Within HSE06, Ca on B's site in Al7BN8 [Cm] (an ordered alloy) (remark: a further charge may be stable; not checked against measurements) is found to have a q_max (stable charge states) of 1 e and a lowest stable net charge of -1 e. A Fe_{Be} center in wurtzite beryllium oxide [P6_3mc, No. 186] was studied in DD-RSH-CAM (remark: the carriers may be the host's own; a charge may not be stable; a further charge may be stable; this method missed its lab check), where its q_max (stable charge states) equals 3 e.